compound	functional	d(Pt–I) at the transition state for the bond being cleaved [Å]	transition-state imaginary-mode wavenumber with immobile slab atoms, sign dropped [cm⁻¹]	net atomic Bader charges summed over the adsorbate in the transition state [e]	change in forward activation energy on including zero-point energy [eV]
PtI_ads → Pt_ads + I_ads on the (111) surface of platinum	rev-vdW-DF2	3.77	24	0.04	-0.01